{"formula": "amorphous In-Ga-Zn oxide (In:Ga:Zn = 1:3:6)", "case": "Zn atom (bonded to 4 O; to 5 O without the defect; 2.61 Å from the defect) at an O vacancy with one H 2.3 Å away (charge -1; as H on metal; the missing O was bonded to 1 Ga and 3 Zn; the metals nearest to the vacant site are Ga at 1.5 Å, Zn at 1.7 Å, Zn at 1.7 Å, Zn at 2.6 Å and In at 3.4 Å)", "xc": "r²SCAN", "remark": "not checked against measurements; a learned potential made the glass; metals trap two of the electrons, and in HSE06 such forms are almost never as stable as charge +1; without the cell's charged background, about 0.2 eV higher per unit of positive charge; with the core hole its sign may differ", "initial-state zinc 1s core-electron binding energy minus its mean value in the film without defects [eV]": -0.01, "initial-state ΔBE(Zn 1s) vs. the same atom without the defect [eV]": 0.10}
{"formula": "NbSi2", "sg": "P6222", "case": "free-standing 1.08 nm diameter [2-1-10] nanowire, 30 atoms per repeat, as Nb10Si20", "xc": "r²SCAN", "remark": "partly reconstructed from the ideal cut; magnetic here, unlike the bulk, perhaps spuriously; functionals differ widely on its moments; its moments gain little, and may vanish with more k-points", "density of states at the Fermi level [states/(eV atom)]": 0.430}
{"formula": "reaction Al(CH3CH(CH2)CH3)3Cl* + Co(tmeda)Cl* → Co(CH3CH(CH2)CH3)(tmeda)Cl* + Al(CH3CH(CH2)CH3)2Cl* on Al/Co-terminated CoAl(110)", "case": "tmeda: tetramethylethylenediamine", "xc": "r2SCAN+rVV10//rev-vdW-DF2", "remark": "the same calculation in rev-vdW-DF2 missed its lab check; the energy of spin polarization is rev-vdW-DF2's; may be too high, as its change with spin is borrowed; only an estimate, as no saddle converged; the slab's lower magnetic state isn't used", "barrier height from the separately adsorbed reactants [eV]": 2.23}
{"formula": "α-cristobalite SiO2(101) with 4.9 NH2 per nm²", "case": "etch step (*O)3SiF + HF(g) → (*O)2SiF2 + *OH (HF breaking the Si-O back bond), 1.63 nm² cell", "xc": "r2SCAN+rVV10", "remark": "the surface is metastable, as it has a lower form", "bond length d_Si–F in the product for the bond formed in the reaction [Å]": 1.59, "bond length d_O–H in the product for the bond formed in the reaction [Å]": 0.96}